{"formula": "ZrTaRu2", "sg": "P4/mmm", "xc": "TM", "density of states within about 0.2 eV of the Fermi level [states/eV per atom]": 0.810, "mean Fermi velocity [10⁵ m/s]": 3.766}
{"formula": "ScZrRuPt", "sg": "F-43m", "xc": "WC", "density of states within about 0.2 eV of the Fermi level [states/eV per atom]": 0.750, "mean Fermi velocity [10⁵ m/s]": 4.455}
{"formula": "elemental gallium-III", "xc": "DFT-LDA", "density of states within about 0.2 eV of the Fermi level [states/eV per atom]": 0.340, "mean Fermi velocity [10⁵ m/s]": 17.47}
{"formula": "hexagonal BiS2Ti", "sg": "P-6m2", "xc": "r²SCAN", "density of states within about 0.2 eV of the Fermi level [states/eV per atom]": 0.289, "mean Fermi velocity [10⁵ m/s]": 7.213, "spin polarisation near the Fermi level [%]": 4.07, "largest spin moment on one atom [μB]": 0.681}
{"formula": "monoclinic OSiTi4", "sg": "P2/m", "xc": "rev-vdW-DF2", "density of states within about 0.2 eV of the Fermi level [states/eV per atom]": 0.964}
{"formula": "cubic CoTa", "sg": "Pm-3m", "xc": "DFT-LDA", "remark": "not the ground state", "density of states within about 0.2 eV of the Fermi level [states/eV per atom]": 1.452, "mean Fermi velocity [10⁵ m/s]": 3.724, "largest spin moment on one atom [μB]": 0.000}
{"formula": "Mg2Ge", "sg": "P4/nmm", "xc": "WC", "density of states within about 0.2 eV of the Fermi level [states/eV per atom]": 0.281}
{"formula": "orthorhombic GaY", "sg": "Cmcm", "xc": "r²SCAN", "density of states within about 0.2 eV of the Fermi level [states/eV per atom]": 0.740}
{"formula": "TaNb2HfN4", "sg": "Pmm2", "case": "on the lattice of TaNb2VN4", "xc": "r²SCAN+SOC", "density of states within about 0.2 eV of the Fermi level [states/eV per atom]": 0.347}
{"formula": "CdAuSn", "sg": "F-43m", "xc": "HSE", "density of states within about 0.2 eV of the Fermi level [states/eV per atom]": 0.274, "mean Fermi velocity [10⁵ m/s]": 12.67}
{"formula": "Mo2Sn3Sb", "sg": "Fmm2", "xc": "AM05", "density of states within about 0.2 eV of the Fermi level [states/eV per atom]": 0.520}
{"formula": "tetragonal AlY2", "sg": "I4/mcm", "case": "on the lattice of Y2Ga", "xc": "HSE", "density of states within about 0.2 eV of the Fermi level [states/eV per atom]": 1.080}
{"formula": "cubic Rh2ZnZr", "sg": "Fm-3m", "xc": "HSE", "density of states within about 0.2 eV of the Fermi level [states/eV per atom]": 0.135}
{"formula": "monoclinic Bi2In2Pb", "sg": "C2/m", "xc": "r²SCAN", "remark": "doubtful", "density of states within about 0.2 eV of the Fermi level [states/eV per atom]": 0.369}
{"formula": "cubic AlCu2Ti", "sg": "Fm-3m", "case": "+1.5% uniaxial strain along [110]", "xc": "AM05", "density of states within about 0.2 eV of the Fermi level [states/eV per atom]": 0.428, "mean Fermi velocity [10⁵ m/s]": 4.888, "energy relative to the unstrained cell [meV/atom]": 1.439, "uniaxial stress, positive in tension [GPa]": 2.564}
{"formula": "orthorhombic Al2CoCu", "sg": "Cmme", "xc": "HSE", "density of states within about 0.2 eV of the Fermi level [states/eV per atom]": 0.072}
{"formula": "Mg3Ca", "sg": "Fm-3m", "case": "on the lattice of Mg3La", "xc": "r²SCAN", "density of states within about 0.2 eV of the Fermi level [states/eV per atom]": 0.534, "mean Fermi velocity [10⁵ m/s]": 6.811, "Drude plasma energy (mean over directions) [eV]": 5.018, "resistivity times mean free path, ρλ (mean over directions) [10⁻¹⁶ Ω m²]": 15.19}
{"formula": "rhombohedral vanadium(IV) sulfide (VS2)", "sg": "R-3m", "xc": "HSE", "remark": "not the ground state; doubtful", "density of states within about 0.2 eV of the Fermi level [states/eV per atom]": 0.646, "mean Fermi velocity [10⁵ m/s]": 3.598}
{"formula": "CuInSn", "sg": "P42/mmc", "case": "on the lattice of AuInSn", "xc": "optB86b-vdW", "density of states within about 0.2 eV of the Fermi level [states/eV per atom]": 0.414}
{"formula": "tetragonal Al3Pt2", "sg": "I4/mmm", "xc": "HSEsol", "density of states within about 0.2 eV of the Fermi level [states/eV per atom]": 0.187}
{"formula": "trigonal Hf2S2SeTe", "sg": "P3m1", "xc": "r²SCAN+rVV10", "density of states within about 0.2 eV of the Fermi level [states/eV per atom]": 0.208}
{"formula": "tetragonal MoPt4", "sg": "I4/m", "xc": "SCAN", "density of states within about 0.2 eV of the Fermi level [states/eV per atom]": 0.929}
{"formula": "rhombohedral CrPtS2", "sg": "R-3m", "xc": "HSE", "remark": "doubtful: it relaxed to a cell whose proportions differ from the given one's by over 8%", "density of states within about 0.2 eV of the Fermi level [states/eV per atom]": 0.222, "spin polarisation near the Fermi level [%]": 21.96, "largest spin moment on one atom [μB]": 2.870}
{"formula": "tetragonal Ag2Au", "sg": "I4/mmm", "case": "+3% biaxial strain in the (001) plane, other dimensions held", "xc": "GGA-PBEsol", "density of states within about 0.2 eV of the Fermi level [states/eV per atom]": 0.286, "mean Fermi velocity [10⁵ m/s]": 11.56, "energy relative to the unstrained cell [meV/atom]": 24.05, "mean in-plane stress, positive in tension [GPa]": 6.945}